Calculated properties

1. scandium monoxide (ScO) (#166), (11-20) facet, 8.2 Å thick layer: PBEsol work function 2.76 eV
2. Nb10Ga6C (#162), tin substituting for gallium, 1-in-12 replacement: r2SCAN length of lattice vector a 7.785 Å, c-axis length 5.276 Å, mean distance between the dopant and its 12 nearest neighbours 2.926 Å, volume change per atom 1.270 %
3. Si8Ge3Sn5 (#1), lead substituting for silicon (site 5 of 8), 1-in-16 replacement: HSE06 calculated max. energy gap near EF 0.591 eV, calculated highest occupied to lowest unoccupied eigenvalue gap 0.591 eV
4. ZnTa2SO5 (#6), dopants far apart: MACE-MPA-0 (machine-learned potential) pair interaction energy E_int (negative values indicate attraction) -0.448 eV